compound	system	theory	remark	⁹¹Zr isotropic hyperfine coupling constant [MHz]
zircon-type ZrSiO4	defect pair of yttrium on the zirconium site and an oxygen vacancy defect, charge 0, spin 1/2, about Cs symmetry, nucleus: Zr with 8 O at 2.11 to 2.28 Å, 3.66 Å from the atom with the most spin	DD-PBE0 on HSE06 geometries	this charge is never the stable one; the isotropic part is numerically unsure by about 3 MHz; the isotropic part lacks core polarization	-15.8